With r²SCAN, we obtain for HgAg2O2 [#139] (at the lattice parameters of K2HgO2) a calculated energy band gap of 0.00 eV.
Calculations on Zn2Ge3Sn3O8 [#99] with DFT-LDA yield a calculated direct band gap of 1.127 eV.
Calculations on Ru3Mo [#187] (+1.5% strain applied along the [11-20] axis) with PET-OMat-S (machine-learned potential) yield a strain energy per atom of 3.011 meV/atom and an applied uniaxial stress (σ > 0 for tension) of 4.468 GPa.
With PET-OMat-S (machine-learned potential), we obtain for delafossite AgLuO2 (+1.5% uniaxial deformation along [11-20], cell otherwise fixed) (remark: without LO-TO splitting) a highest phonon wavenumber at q = 0 (without LO–TO splitting) of 590 cm-1.